DFT results

## an O vacancy with added 2 F near the interface of SiO2 on relaxed Si0.5Ge0.5(001), 0.0 Å into the amorphous SiO2 from interface 1
HISS results
remark: one site in one model; shallow levels aren't counted
sole stable charge state within the Si0.5Ge0.5 band gap: 0.00 e

## Ge on Si's site near the interface of pseudomorphic Si0.5Ge0.5 on Si(001), 3.4 Å into the Si from interface 1, at a site bonded to 4 Si
HSE06 results
remark: one site in one model; shallow levels aren't counted
sole stable charge state within the Si0.5Ge0.5 band gap: 0.00 e